Simulation summary

Compound; Space group; Theory; N(EF) [per eV per atom]
La2Cu2Zn3; C2/m; DFT-r2SCAN; 0.63
SrMnSbO6; P312; r2SCAN+U; 0.51
WFe3Pd12; P4/mmm; DFT-r2SCAN; 0.38
Tb2Ni2Al; Immm; DFT-r2SCAN; 0.57
TbRuAsO; P4/nmm; DFT-r2SCAN; 0.23
AgAu6Sn2; C2/m; DFT-r2SCAN; 0.32
Sr2FeIrO6; P2_1/c; r2SCAN+U; 0.23
Mg2Ir2Sn; C2/c; DFT-r2SCAN; 0.20